Simulation summary

SrMg2SbBi (space group Cm, monoclinic)
functional: HSE06
theoretical VBM–CBM gap: 1.38 eV

MgI2 (space group P3m1), sheet, 2 layers
functional: GAM
valence band maximum below the vacuum level: 6.29 eV

Nb4RhPt3 (space group P4/mmm), (110) surface, 7.9 Å film
functional: r2SCAN
work function: 4.50 eV

GaIn3Sb2As2 (space group Amm2, orthorhombic)
functional: HISS+SOC
harmonic mean of the directional hole effective masses: 0.116 m0
E_mix (ref. In3GaAs4 and In3GaSb4, both Amm2): 4.071 meV atom⁻¹

Cu14ZnSn (space group Amm2), neutral Cu vacancy (site 1 of 7), 48-atom cell
functional: r2SCAN
mean outward relaxation of the nearest neighbours around the defect: -0.027 angstrom
maximum host-atom displacement: 0.068 angstrom

SnGeSeTe (space group Pm, monoclinic)
functional: rev-vdW-DF2
remark: doubtful: the gap is so narrow that the bands may be inverted
effective mass of electrons: 0.20 m0

PtCo2, (001) slab, roughly 11 Å in thickness, outermost Co sites occupied by Rh
functional: PBEsol
magnetic moment: 1.14 μ_B/atom

SnPbSe2 (space group Cmmm, orthorhombic)
functional: PBEsol
formation energy from the elements: -0.49 eV/atom